Task: estimate the r²SCAN result for RbCl3 (Pm-3n).
Answer: ΔHf -0.88 eV/atom

Q: What does r²SCAN+rVV10 give for Cs3ICl2 (P4/mmm)?
A: The ΔHf is -2.14 eV/atom.